monoclinic Ba2O6ScW (C2/m) by r2SCAN+U -> net magnetic moment μ 0.00 μB per atom